Rh on Dy's site in Dy2O3 in Ia-3 (on the 8a site with 6 O neighbours at a mean 2.28 Å, with the pure elements as reservoirs) was studied in rev-vdW-DF2 with HSE06 band edges (remark: the guest's 4f shell is frozen; not checked against measurements), where its E_form (EF at midgap) equals 8.06 eV and its defect charge state q (EF at midgap) equals 0.00 e.

Within HSE06, interstitial Ag in galena (PbS) in Fm-3m (with the pure elements as reservoirs) (remark: a lower state may be missing; not checked against measurements) is found to have an E_form (EF at midgap) of 1.36 eV, a defect charge state q (EF at midgap) of 1 e and a formation energy E_f of the defect with charge +1 for a Fermi level at the top of the valence band of 0.96 eV.

Te substituting for Se in rhombohedral Bi2Se3 in #166 (substitutional on Wyckoff site 6c, surrounded by 3 bismuth atoms at a mean 2.85 Å, atoms taken from and returned to the pure elements) was studied in r2SCAN+rVV10 with HSE06 band edges (remark: not checked against measurements), where its E_form (EF at midgap) equals 0.29 eV and its defect charge state q (EF at midgap) equals 0.00 e.

As substituting for Ta in Aurivillius-phase SrBi2Ta2O9 in #36 (μi = μi(pure element) for every species) was studied in rev-vdW-DF2 with HSE06 band edges (remark: not checked against measurements), where its E_form (EF at midgap) equals 6.60 eV and its defect charge state q (EF at midgap) equals 0.00 e.

Li substituting for As in As2Se3 in #12 (4i Wyckoff site, 6 Se neighbours, mean distance 2.68 Å, chemical potentials set to the elemental phases) was studied in HSE06 (remark: not checked against measurements), where its E_form (EF at midgap) equals -1.71 eV, its defect charge state q (EF at midgap) equals -2 e, its formation energy E_f of the defect with charge 0 for a Fermi level at the top of the valence band equals -1.12 eV and its formation energy E_f of the defect with charge -2 for a Fermi level at the top of the valence band equals -0.69 eV.

Within rev-vdW-DF2 with HSE06 band edges, Se on P's site in Ga3AlP4 in P-43m (an ordered alloy, with the pure elements as reservoirs) (remark: not checked against measurements) is found to have an E_form (EF at midgap) of 0.10 eV and a defect charge state q (EF at midgap) of 1 e.

The Ag interstitial in HfSiO4 in #141 (μi = μi(pure element) for every species) was studied in rev-vdW-DF2 with HSE06 band edges (remark: a lower state may be missing; not checked against measurements), where its E_form (EF at midgap) equals 5.53 eV and its defect charge state q (EF at midgap) equals 1 e.

The Si interstitial in ordered AlSb0.125As0.875 in #216 (ordered compound, μi set to the pure elements) was studied in r2SCAN with HSE06 band edges (remark: a lower state may be missing; not checked against measurements), where its E_form (EF at midgap) equals 3.50 eV and its defect charge state q (EF at midgap) equals 2 e.

Cl substituting for P in ordered In0.25Al0.75P in #215 (ordered compound, μi set to the pure elements) was studied in r2SCAN with HSE06 band edges (remark: not checked against measurements), where its E_form (EF at midgap) equals 0.69 eV and its defect charge state q (EF at midgap) equals 2 e.

Se substituting for Sb in GaSb (μi = μi(pure element) for every species) was studied in HSE06 (remark: an unsure finite-size correction; not checked against measurements), where its E_form (EF at midgap) equals -0.12 eV, its defect charge state q (EF at midgap) equals 1 e and its formation energy E_f of the defect with charge +1 for a Fermi level at the top of the valence band equals -0.56 eV.

The Ti interstitial in ordered AlSb0.75As0.25 in #215 (ordered compound, μi set to the pure elements) was studied in r2SCAN+rVV10 with HSE06 band edges (remark: a lower state may be missing; not checked against measurements), where its E_form (EF at midgap) equals 0.52 eV and its defect charge state q (EF at midgap) equals 1 e.

Ce on Zr's site in HfZrO4 in Cmmm (with the pure elements as reservoirs) was studied in r2SCAN with HSE06 band edges (remark: not checked against measurements), where its E_form (EF at midgap) equals 0.88 eV and its defect charge state q (EF at midgap) equals 0.00 e.

Cd on Ga's site in Ga7AlAs8 in F-43m (an ordered alloy, on the 24g site with 4 As neighbours at a mean 2.46 Å, with the pure elements as reservoirs) was studied in rev-vdW-DF2 with HSE06 band edges (remark: not checked against measurements), where its E_form (EF at midgap) equals 0.94 eV and its defect charge state q (EF at midgap) equals -1 e.

Within HSE06, interstitial Pt in InAl3As4 in P-43m (an ordered alloy, with the pure elements as reservoirs) (remark: a lower state may be missing; a hybrid suits this metal reservoir poorly; not checked against measurements) is found to have an E_form (EF at midgap) of 1.00 eV, a defect charge state q (EF at midgap) of 0.00 e, a formation energy E_f of the defect with charge +1 for a Fermi level at the top of the valence band of 0.60 eV, a formation energy E_f of the defect with charge 0 for a Fermi level at the top of the valence band of 1.00 eV and a formation energy E_f of the defect with charge -1 for a Fermi level at the top of the valence band of 3.12 eV.

Within rev-vdW-DF2 with HSE06 band edges, Ca substituting for Sr in cubic SrTiO3 (μi = μi(pure element) for every species) (remark: not checked against measurements) is found to have an E_form (EF at midgap) of 0.24 eV and a defect charge state q (EF at midgap) of 0.00 e.

K substituting for Pb in tetragonal PbTiO3 (μi = μi(pure element) for every species) was studied in HSE06 (remark: not checked against measurements), where its E_form (EF at midgap) equals -1.40 eV, its defect charge state q (EF at midgap) equals -1 e and its formation energy E_f of the defect with charge -1 for a Fermi level at the top of the valence band equals 0.16 eV.

Within r2SCAN+rVV10 with HSE06 band edges, Sn on Te's site in rhombohedral Bi2Te3 in R-3m (on the 6c site with 3 Bi + 2 Te neighbours at a mean 3.36 Å, with the pure elements as reservoirs) (remark: not checked against measurements) is found to have an E_form (EF at midgap) of 1.45 eV and a defect charge state q (EF at midgap) of -1 e.

Within HSE06, the F interstitial in BiSbTe3 in #10 (ordered compound, μi set to the pure elements) (remark: an unsure finite-size correction; a lower state may be missing; not checked against measurements) is found to have an E_form (EF at midgap) of -2.03 eV, a defect charge state q (EF at midgap) of -1 e, a formation energy E_f of the defect with charge +1 for a Fermi level at the top of the valence band of -1.95 eV and a formation energy E_f of the defect with charge -1 for a Fermi level at the top of the valence band of -1.71 eV.

Within HSE06, Fe on La's site in hexagonal La2O3 in P-3m1 (with the pure elements as reservoirs) (remark: a hybrid suits this metal reservoir poorly; not checked against measurements) is found to have an E_form (EF at midgap) of 5.02 eV, a defect charge state q (EF at midgap) of 0.00 e, a formation energy E_f of the defect with charge +3 for a Fermi level at the top of the valence band of 3.04 eV, a formation energy E_f of the defect with charge +2 for a Fermi level at the top of the valence band of 3.56 eV, a formation energy E_f of the defect with charge 0 for a Fermi level at the top of the valence band of 5.02 eV and a formation energy E_f of the defect with charge -1 for a Fermi level at the top of the valence band of 8.15 eV.

Zn substituting for Ba in rhombohedral BaTiO3 (μi = μi(pure element) for every species) was studied in rev-vdW-DF2 with HSE06 band edges (remark: not checked against measurements), where its E_form (EF at midgap) equals 5.59 eV and its defect charge state q (EF at midgap) equals 0.00 e.

Within rev-vdW-DF2 with HSE06 band edges, Pd substituting for Y in YAl3N4 in #8 (ordered compound, μi set to the pure elements) (remark: not checked against measurements) is found to have an E_form (EF at midgap) of 5.40 eV and a defect charge state q (EF at midgap) of 0.00 e.

Within rev-vdW-DF2 with HSE06 band edges, Ir substituting for In in ordered In0.75Al0.25As in #215 (ordered compound, μi set to the pure elements) (remark: not checked against measurements) is found to have an E_form (EF at midgap) of 1.93 eV and a defect charge state q (EF at midgap) of 1 e.

Within HSE06, Sn substituting for Ge in ordered GeSe0.75S0.25 in #2 (ordered alloy, Wyckoff site 2i with 1 S and 2 Se neighbors at an average distance of 2.53 Å, chemical potentials of the pure elements) (remark: not checked against measurements) is found to have an E_form (EF at midgap) of -0.40 eV, a defect charge state q (EF at midgap) of 0.00 e and a formation energy E_f of the defect with charge 0 for a Fermi level at the top of the valence band of -0.40 eV.

C substituting for Se in rock-salt PbSe (μi = μi(pure element) for every species) was studied in rev-vdW-DF2 with HSE06 band edges (remark: not checked against measurements), where its E_form (EF at midgap) equals 5.08 eV and its defect charge state q (EF at midgap) equals -2 e.

Au substituting for Cd in wurtzite CdS (μi = μi(pure element) for every species) was studied in HSE06 (remark: a lower state may be missing; not checked against measurements), where its E_form (EF at midgap) equals 2.65 eV, its defect charge state q (EF at midgap) equals -1 e, its formation energy E_f of the defect with charge +2 for a Fermi level at the top of the valence band equals 2.42 eV, its formation energy E_f of the defect with charge 0 for a Fermi level at the top of the valence band equals 2.85 eV and its formation energy E_f of the defect with charge -1 for a Fermi level at the top of the valence band equals 3.76 eV.

Sc substituting for Mg in MgAl2O4 spinel (μi = μi(pure element) for every species) was studied in HSE06 (remark: a hybrid suits this metal reservoir poorly; not checked against measurements), where its E_form (EF at midgap) equals -1.45 eV, its defect charge state q (EF at midgap) equals 1 e, its formation energy E_f of the defect with charge +1 for a Fermi level at the top of the valence band equals -5.04 eV and its formation energy E_f of the defect with charge 0 for a Fermi level at the top of the valence band equals 1.78 eV.

Within rev-vdW-DF2 with HSE06 band edges, the As interstitial in ordered Mg0.25Zn0.75Se in #215 (ordered compound, μi set to the pure elements) (remark: a lower state may be missing; not checked against measurements) is found to have an E_form (EF at midgap) of 2.76 eV and a defect charge state q (EF at midgap) of 1 e.

The Pd interstitial in trigonal YOF (μi = μi(pure element) for every species) was studied in HSE06 (remark: a lower state may be missing; a hybrid suits this metal reservoir poorly; not checked against measurements), where its E_form (EF at midgap) equals 4.34 eV, its defect charge state q (EF at midgap) equals 0.00 e, its formation energy E_f of the defect with charge +4 for a Fermi level at the top of the valence band equals -3.42 eV, its formation energy E_f of the defect with charge +3 for a Fermi level at the top of the valence band equals -2.35 eV, its formation energy E_f of the defect with charge +2 for a Fermi level at the top of the valence band equals -1.09 eV and its formation energy E_f of the defect with charge +1 for a Fermi level at the top of the valence band equals 1.03 eV.